Mo at the Σ9 (221)[1-10] symmetric tilt grain boundary in fcc Rh, substituting for Rh, 2.31 solute atoms per nm²
functional: r²SCAN
shortest molybdenum-rhodium distance: 2.62 angstrom
net Bader charge of the Mo solute atom: 1.10 e
grain boundary expansion relative to the clean boundary, measured along the boundary normal: 0.02 angstrom